| compound | space group | system | theory | result | experiment |
|---|---|---|---|---|---|
| BaMnNi3ZnGaGeAs | P4/nmm | - | r²SCAN | density ρ 6.93 g/cm³; energy above the lowest-energy combination of other phases 70 meV/atom; cohesive energy (E_coh) 3.87 eV atom⁻¹; density of states at the Fermi level 0.55 per eV per atom | - |
| FrFe2Cl7 | P-1 | - | r²SCAN+U | density ρ 3.25 g/cm³; energy above the lowest-energy combination of other phases 23 meV/atom | - |
| GaNbSbO5 | P-1 | - | r²SCAN+rVV10 | density ρ 6.03 g/cm³; energy above the lowest-energy combination of other phases 78 meV/atom; cohesive energy (E_coh) 5.56 eV atom⁻¹; density of states at the Fermi level 0.02 per eV per atom | - |
| Cs2Cu3SbF11 | Pm | - | r²SCAN+U | density ρ 4.61 g/cm³ | - |
| B2 MnZn | Pm-3m | - | r²SCAN | density ρ 7.07 g/cm³; energy above the lowest-energy combination of other phases -10 meV/atom; cohesive energy (E_coh) 2.46 eV atom⁻¹; density of states at the Fermi level 0.37 per eV per atom | - |
| Zn4NiO5 | R3m | - | r²SCAN+U | density ρ 5.85 g/cm³; energy above the lowest-energy combination of other phases 60 meV/atom | - |
| V5S6 | P6322 | - | r²SCAN | density ρ 4.32 g/cm³; energy above the lowest-energy combination of other phases 120 meV/atom; cohesive energy (E_coh) 4.93 eV atom⁻¹; density of states at the Fermi level 0.29 per eV per atom | - |
| SrCo2GeO6 | R-3c | - | r²SCAN+U | density ρ 5.09 g/cm³; energy above the lowest-energy combination of other phases -17 meV/atom | - |
| SrInSi | Pnma | NM calculation | r²SCAN | density ρ 4.84 g/cm³; cohesive energy (E_coh) 3.43 eV atom⁻¹; density of states at the Fermi level 0.243 per eV per atom | - |
| RuTa2O7 | Pnma | - | r²SCAN+rVV10 | density ρ 8.31 g/cm³; energy above the lowest-energy combination of other phases 46 meV/atom; cohesive energy (E_coh) 6.85 eV atom⁻¹ | - |
| Lu2Fe4SnGeSi2 | Amm2 | - | r²SCAN | density ρ 8.21 g/cm³; cohesive energy (E_coh) 4.76 eV atom⁻¹; density of states at the Fermi level 0.371 per eV per atom | - |
| YMo2N3 | P-31m | - | r²SCAN | density ρ 7.32 g/cm³; energy above the lowest-energy combination of other phases 35 meV/atom; cohesive energy (E_coh) 5.98 eV atom⁻¹; density of states at the Fermi level 0.15 per eV per atom | - |
| L12 PdAu3 | Pm-3m | - | r²SCAN | density ρ 17.21 g/cm³; energy above the lowest-energy combination of other phases 7 meV/atom; cohesive energy (E_coh) 3.68 eV atom⁻¹; density of states at the Fermi level 0.32 per eV per atom | - |
| YMnInO5 | Pnma | - | r²SCAN+U | density ρ 5.86 g/cm³; energy above the lowest-energy combination of other phases 27 meV/atom | - |
| CaAlO2 | P1 | - | r²SCAN | density ρ 3.24 g/cm³; energy above the lowest-energy combination of other phases 61 meV/atom; cohesive energy (E_coh) 5.80 eV atom⁻¹; density of states at the Fermi level 0.04 per eV per atom | - |
| CoRuO2(BO3) | P21/c | - | r²SCAN+U | density ρ 4.97 g/cm³; energy above the lowest-energy combination of other phases 108 meV/atom | - |
| cubic spinel zinc germanate | Fd-3m | NM calculation | r²SCAN | density ρ 6.15 g/cm³; cohesive energy (E_coh) 4.31 eV atom⁻¹ | Zn2GeO4 (R-3): density 4.823 g/cm³ |
| NbSe5 | Cmcm | - | r²SCAN+rVV10 | density ρ 5.42 g/cm³; energy above the lowest-energy combination of other phases 61 meV/atom; cohesive energy (E_coh) 3.86 eV atom⁻¹; density of states at the Fermi level 0.24 per eV per atom | - |
| Th2COSe | P3m1 | - | r²SCAN | density ρ 9.14 g/cm³; energy above the lowest-energy combination of other phases 6 meV/atom; cohesive energy (E_coh) 7.16 eV atom⁻¹ | - |
| V5WO15 | Cm | - | SCAN | density ρ 4.23 g/cm³; density of states at the Fermi level 0.14 per eV per atom | - |
| Tl3FeI5 | Pmma | - | r²SCAN+U+rVV10 | density ρ 6.51 g/cm³; energy above the lowest-energy combination of other phases 33 meV/atom | - |
| Ti15Mn8Co8Ga | F-43m | - | r²SCAN | density ρ 6.91 g/cm³; energy above the lowest-energy combination of other phases 46 meV/atom; cohesive energy (E_coh) 4.54 eV atom⁻¹; density of states at the Fermi level 0.14 per eV per atom | - |
| Ga8Si | P42/n | - | r²SCAN | density ρ 5.66 g/cm³; energy above the lowest-energy combination of other phases 133 meV/atom; cohesive energy (E_coh) 2.91 eV atom⁻¹; density of states at the Fermi level 0.23 per eV per atom | - |
| NaLaCu2O4 | I4/mmm | - | r²SCAN+U | density ρ 5.96 g/cm³; energy above the lowest-energy combination of other phases 31 meV/atom | - |
| Cu3B7O13Br | F-43c | - | r²SCAN | density ρ 4.31 g/cm³; energy above the lowest-energy combination of other phases -3 meV/atom; cohesive energy (E_coh) 5.97 eV atom⁻¹ | - |
| CoSbF6 | P-1 | - | r²SCAN+U+rVV10 | density ρ 4.61 g/cm³; energy above the lowest-energy combination of other phases 32 meV/atom | - |
| Ti3CuC2 MAX phase | - | - | r²SCAN | density ρ 5.33 g/cm³; cohesive energy (E_coh) 6.19 eV atom⁻¹; density of states at the Fermi level 0.605 per eV per atom | - |
| Ga7Al4As11 | Imm2 | - | r²SCAN | density ρ 4.70 g/cm³; energy above the lowest-energy combination of other phases 3 meV/atom; cohesive energy (E_coh) 3.50 eV atom⁻¹ | - |
| HfP2Se7 | Fmmm | - | r²SCAN+rVV10 | density ρ 4.98 g/cm³; energy above the lowest-energy combination of other phases 259 meV/atom; cohesive energy (E_coh) 3.52 eV atom⁻¹; density of states at the Fermi level 0.15 per eV per atom | - |
| hafnium pentatelluride (HfTe5) | P-3m1 | NM calculation | r²SCAN+rVV10 | density ρ 6.93 g/cm³; cohesive energy (E_coh) 3.63 eV atom⁻¹; density of states at the Fermi level 0.103 per eV per atom | HfTe5 (Cmcm): density 6.806 g/cm³ (298 K, pycnometry) |
| HfW2O6 | Pnnm | - | r²SCAN | density ρ 10.46 g/cm³; energy above the lowest-energy combination of other phases 79 meV/atom; cohesive energy (E_coh) 6.96 eV atom⁻¹ | - |
| V3Co2Ru6Zn | P-3m1 | - | r²SCAN | density ρ 9.94 g/cm³; energy above the lowest-energy combination of other phases 82 meV/atom; cohesive energy (E_coh) 5.40 eV atom⁻¹; density of states at the Fermi level 0.69 per eV per atom | - |